Simulation summary

Sc2Mn3Ge (P63/mmc) by PBEsol -> bulk modulus B 165 GPa
tetragonal ordered ZnS₀.₇₅Te₀.₂₅ (I4̄2m) by Stillinger-Weber (force field) -> bulk modulus B 85 GPa
tetragonal Ta-W-Cr compound Ta₃W₄Cr (P4/mmm) by PET-OMat-S (machine-learned potential) -> bulk modulus B 248 GPa
monoclinic ordered Hf₀.₂Zr₀.₈Se₂ (C2/m) by PET-OMat-S+D3(BJ) (machine-learned potential) -> bulk modulus B 41 GPa